{"compound": "aqueous reaction H3PO4 + Al(OH)2(OAlF2(H2O))(H2O) → P(O)(OH)2(OAlF2(H2O)) + Al(OH)3(H2O)", "system": "1 M in pure H2O, no dissociation, no explicit solvent waters", "method": "ωB97M-V/C-PCM//B3LYP-D4", "remark": "checked against only a few measurements", "free-energy change ΔG from reactants to products at 25 °C [kJ mol⁻¹]": 7.9}